NiIr2Se4 (C2/m) by DFT (r2SCAN) => cell volume per atom 18.3 Å³ per atom
WMo3S7Te (Pm) by r2SCAN+rVV10 => electron effective mass 0.61 m₀